Calculated properties

SrNiSn2Ge [I4mm] by DFT (PBEsol) => volume 22.1 Å^3/atom
YNbO4 [P-4m2] by RPA@r2SCAN => E_f -3.15 eV per atom
antiperovskite Ti3AlN by WC => calculated E_gap 0.00 eV
C7H4Cl2Se [P21/m] by HSE06+D3(BJ) => calculated E_gap 1.86 eV